First-principles data

- Ti3Ru3AsP2 [P-62m, #189], (20-21) face: r²SCAN+rVV10 surface energy 2.07 J/m^2
- Re2AgB3 [P-3m1, #164]: a learned potential, on a structure that the potential relaxed and DFT didn't V_MLIP (MLIP-relaxed geometry, not DFT-relaxed) 10.78 Å³/atom, MLIP formation energy (MLIP-relaxed structure, no DFT relaxation) -0.267 eV atom⁻¹, MLIP energy above competing phases (MLIP-relaxed structure, no DFT relaxation) 43 meV atom⁻¹
- Cu6TaNbTe8 [F-43m]: r2SCAN net magnetization 0.00 Bohr magnetons per atom
- TiSn6O8 [F-43m]: r2SCAN ΔHf -1.72 eV atom⁻¹
- ordered Sn0.5Si0.5As [P3m1, #156]: r²SCAN+rVV10 V/N 26.0 Å³/atom
- LiAlGe2As4 [I-4, #82]: HSE06 theoretical band gap 1.32 eV
- Cu2ZnIn2S5 [Cm, #8]: HSE06 theoretical Eg^dir 1.19 eV, density 4.55 g/cm^3, energy above the lowest-energy combination of other phases 12 meV atom⁻¹
- BaCu2O4 [P4/mnc], temperature: 300: Boltzmann equation in r²SCAN+U average lattice thermal conductivity at 300 K from the Boltzmann transport equation with r2SCAN+U 11.31 W m⁻¹ K⁻¹, lattice thermal conductivity κl along the lowest-conductivity direction, calculated with r²SCAN+U at 300 K 3.22 W m⁻¹ K⁻¹, κ_lat anisotropy (most conductive over least conductive direction) at T = 300 K calculated with r2SCAN+U 8.5, r2SCAN+U average phonon linewidth-to-frequency ratio at 300 K 2.2 %, relative contribution of phonon coherences to the lattice thermal conductivity at 300 K (BTE, r2SCAN+U) 4.95 %
- Ca2Pd2Sn [C2/c, #15], (100) face: r2SCAN surface energy 0.88 J/m^2
- La4S2Br3 [P-3m1, #164]: r²SCAN with the coupling to phonons electronic heat capacity coefficient calculated with r2SCAN, after any correction for spin-orbit interaction 18.53 mJ/(mol K²)
- PaSn2Ge [P4/mmm, #123]: r2SCAN rigidity modulus 40 GPa, Young's modulus 104 GPa
- Sc7Sb9S24 [P1], gap: HSE06, wavelength: 1310, height: 262: MPB, on r²SCAN with the gap of HSE06 minimum center-to-center spacing of two waveguides at a wavelength of 1310 nm 964 nm